{"formula": "BaCuIn2Ge", "sg": "I4mm", "xc": "r²SCAN", "absorptive part ε2 of the interband dielectric function averaged from 800 to 2500 nm": 18}